First-principles data

PBEsol run on Al4As3P (space group P-43m) finished: bulk modulus B0 = 76 GPa
PBE run on rhombohedral ordered Sn0.125Ge0.125Si0.75 (space group R3m, rhombohedral), neutral tin monovacancy (V_Sn), 32-atom cell, from the pure elements (remark: doubtful) finished: defect formation energy = 2.97 eV
r2SCAN run on rhombohedral Ni4AuCuSn2 (space group R-3m, rhombohedral), iron substitutional on nickel (Fe_Ni) (next to 3 Au, 1 Cu, 6 Ni and 4 Sn), 1 in 16 (remark: doubtful: it includes the strain energy of another functional's geometry) finished: ΔE_sub = 0.73 eV
PBEsol run on tetragonal Li3Si2 (space group P4/mbm, tetragonal) finished: volume per atom = 15.3 A^3/atom